Computed values

At the r²SCAN+rVV10 level, the reaction H2O(g) → OH* + H* (dissociative adsorption) at two bonded surface atoms (bare Ge and bare Ge) on otherwise hydrogen-terminated Ge(110) surface (1.36 nm² cell) shows a d(O–Ge) at the TS (bond formed) of 1.96 Å, a d(H–Ge) at the TS (bond formed) of 1.77 Å, a d(O–H) at the TS (bond cleaved) of 1.40 Å and a lower bound on the imaginary frequency of the transition state of 1262 1/cm.